Calculated properties

formula  case  method  remark  square-wire resistivity at 295 K (5 nm wide) [μΩ cm]  square-wire resistivity at 295 K (10 nm wide) [μΩ cm]  square-wire resistivity at 295 K (20 nm wide) [μΩ cm]
CsCl-type OsAl  (110) single crystal, transport along [001], fully diffuse surface scattering (p = 0)  r2SCAN + a Boltzmann size-effect model  not checked against measurements; its bulk resistivity comes from a calculation that missed its lab check  13.9  10.1  8.24